With r²SCAN, we obtain for NbCoGe (space group Pnma) an E_form of -0.42 eV atom⁻¹.

Calculations on HfNiPdPt (space group Pmmm) with r²SCAN yield a compression modulus of 214 GPa.

Calculations on Ge₅Rh₃Sm₂ (space group Ibam) with r²SCAN yield a compression modulus of 134 GPa.

Calculations on SrTaO2N (space group Ama2) with r²SCAN yield a density of states effective mass for electrons of 1.4 m_e, an effective density of states in the conduction band at 300 K of 4.4e+19 cm^-3, an energy separation to the next conduction band of 0.00 eV, a hole effective mass of 1.2 m_e, a density-of-states mass m_d* for holes of 3.1 m_e and an effective density of states in the valence band at 300 K of 1.4e+20 cm^-3.

With r²SCAN, we obtain for LaSc2In2 (space group P4/mbm) a compression modulus of 62 GPa.

With r²SCAN, we obtain for La₂PbZn₅ (space group Cmcm) a calculated band-gap energy (incl. SOC) of 0.00 eV.

Calculations on MgCo2Al (space group P4/mmm) with r²SCAN yield an orbital-resolved DOS at E_F for Co 3d (eV⁻¹ per Co atom) of 0.64 and an orbital-resolved DOS at E_F for Al 3p (eV⁻¹ per Al atom) of 0.22.

With r²SCAN+rVV10, we obtain for AgGe₂SnTe₄ (space group P2/m) a compression modulus of 57 GPa.

With r²SCAN, we obtain for AlGa₂Pt₄Sr (space group R3̄m) a resistivity × MFP, worst axis of 33.2 ×10⁻¹⁶ Ω m².

Calculations on CdVI4 (space group C2/m) with r²SCAN+U+rVV10 shifted to the HSE06 gap yield a RI (589 nm, ⊥ bc plane) of 2.25, a RI at 589 nm (along b) of 2.33 and a refractive index n_c at 589 nm of 2.36.

With r²SCAN, we obtain for As₂HfTi (space group P6̄m2) an occupied As 4p band centre relative to E_F of -3.97 eV.

With r²SCAN, we obtain for Ca₂Cu₄GeSi (space group P3̄m1) a shortest Cu–Si distance of 2.41 angstrom, a shortest Cu–Ge distance of 2.42 angstrom and a shortest Ca–Cu distance of 2.89 angstrom.

With r²SCAN+SOC, we obtain for Cs2BaCu2Cl6 (space group C2/m) a r2SCAN-calculated gap including spin-orbit effects of 2.83 eV.

Calculations on K2TlUCl6 (space group C2/m) with r²SCAN+U shifted to the HSE06 gap yield a long-wavelength refractive index of 1.70, an electronic dielectric constant of 2.90, a real refractive index (589 nm) of 1.75, an optical birefringence (λ → ∞) of 0.016, a Δn at 589 nm of 0.020 and a ν_d of 16.

With r²SCAN+rVV10, we obtain for PaRb₃Se₈U₃ (space group R3̄m) a magnetization of 0.23 T.

With r²SCAN, we obtain for Sb₃ZnZr₂ (space group P4̄m2) a shear modulus of 53.6 GPa, an E of 135 GPa, a Poisson's ratio of 0.26, a D_calc of 7.51 g/cm³, a bulk modulus under hydrostatic loading of 93.8 GPa and a universal anisotropy of 0.42.

With r²SCAN, we obtain for Hf₂MgRh₄Zr (space group R3̄m) a calculated band-gap energy (incl. SOC) of 0.00 eV.

Calculations on Fe₇Mn (space group I4/mmm) with r²SCAN yield an E_form of 0.06 eV atom⁻¹.

With r²SCAN, we obtain for CuNbNi₆ (space group P6̄m2) a net magnetization of 0.00 μB/atom.

Calculations on ScCoGe (space group P4/nmm) with r²SCAN yield a number of electrons in occupied 3d states per Sc atom of 1.9, an occupied Sc 3d band centre relative to E_F of -2.06 eV, a number of electrons in occupied 3d states per Co atom of 7.9, an occupied Co 3d band centre relative to E_F of -2.14 eV, a number of electrons in occupied 4s states per Ge atom of 1.4 and an occupied Ge 4s band centre relative to E_F of -9.28 eV.

With HSE06, we obtain for Li₂NaO₄Ta (space group I4̄2m) a calculated minimum direct band gap of 7.26 eV, a calculated band-gap energy (incl. SOC) of 6.49 eV and a calculated lowest direct energy gap with spin–orbit effects of 7.23 eV.

With r²SCAN, we obtain for Cs2TeO2F4 (space group C2/m) a mean atoms-in-molecules (AIM) charge on Cs of 0.93 e, a mean atoms-in-molecules (AIM) charge on Te of 3.50 e, a mean atoms-in-molecules (AIM) charge on O of -1.17 e and a mean atoms-in-molecules (AIM) charge on F of -0.75 e.

With r²SCAN, we obtain for RhS₂Te (space group R3̄m) a Bader volume averaged over Rh sites of 14.2 Å³, a Bader volume averaged over Te sites of 30.7 Å³ and a Bader volume averaged over S sites of 19.9 Å³.

Calculations on Au₃SnSr₂Zn₄ (space group P4̄m2) with r²SCAN yield a lightness (L*) of 87, an a* of -3, a CIE 1976 b* coordinate of 1 and a colour coordinate C* (CIELAB) of 3.